Task: estimate the SevenNet-0 (machine-learned potential) result for Cd₃Hg₃S₂Se₄ [P3m1].
Answer: lowest zone-center optical phonon frequency (negative if imaginary) 15.92 cm-1

Q: What does PBEsol+DMFT give for D03 trimanganese silicide (+1% biaxial strain in the (001) plane)?
A: The max. long-lived d moment (PM state) is 2.242 μB and the maximum instantaneous local moment of a d shell is 2.715 μB.

Task: estimate the DFT (PBEsol) result for TaV₃Cu₂ [P1̄].
Answer: formation energy 0.06 eV atom⁻¹

Q: What does DFT (PBEsol) give for Co₅PdMn₂ [R3m]?
A: The magnetization M is 1.04 μB/atom.

Q: What does PET-MAD-S 1.6 (machine-learned potential) give for IrInS₄ [P2/m]?
A: The formation energy is -0.52 eV atom⁻¹.

Task: estimate the r2SCAN meta-GGA result for InGa₂Al₃N₆ [Amm2].
Answer: unit-cell parameter a 4.508 Å, length of lattice vector b 3.362 Å, c-axis lattice parameter 17.64 Å, density ρ 5.207 g/cm³ and average nearest-neighbor distance ⟨dNN⟩ 1.924 Å

Q: What does HSE06 hybrid DFT give for Cs₂N₃Br [P4/mbm]?
A: The computed bandgap energy is 5.28 eV.

Q: What does HSE06 hybrid DFT give for Sb₃Te₄ [P6₃/m]?
A: The volume is 34.1 A^3/atom.

Q: What does EAM (force field) give for CoNiCu₆ [P4/mmm]?
A: The second-order elastic constant C44 is 88.94 GPa, the isotropic Poisson ratio (VRH) is 0.306, the polycrystalline P-wave velocity is 4.842 km s⁻¹, the shear sound speed (polycrystalline) is 2.562 km s⁻¹ and the Debye temperature (elastic) is 376.4 K.

Q: What does TASK give for Pb₂CdO₃ [I4/mmm]?
A: The electron effective mass m* is 0.56 m0.

Task: estimate the rev-vdW-DF2 result for MoZr2Se3Te3 [P3m1].
Answer: formation energy -0.74 eV atom⁻¹

Q: What does HSE06 hybrid DFT give for KRhSe₂ [R3̄m]?
A: The computed direct band gap is 1.981 eV.

Task: estimate the SevenNet-0 (machine-learned potential) result for Zr₄TiSe₅ [C2/m].
Answer: isotropic shear modulus μ (Hill approximation) 39.91 GPa, polycrystalline Young's modulus (Hill) 102.5 GPa, isotropic Poisson ratio (VRH) 0.284, polycrystalline P-wave velocity 4.593 km s⁻¹, shear sound speed (polycrystalline) 2.521 km s⁻¹ and Debye temperature (elastic) 301.6 K

Task: estimate the HSE06+D3(BJ) result for C10H6S2 [P-1] (at 1 GPa).
Answer: computed direct band gap 3.023 eV

Q: What does r2SCAN meta-GGA give for CuAsTe [Pbcn]?
A: The volume is 24.7 A^3/atom.

Q: What does PBEsol+DMFT give for PdNi7 [P-6m2]?
A: The max. long-lived d moment (PM state) is 0.386 μB, the maximum instantaneous local moment of a d shell is 1.048 μB and the quasiparticle mass enhancement is 2.452.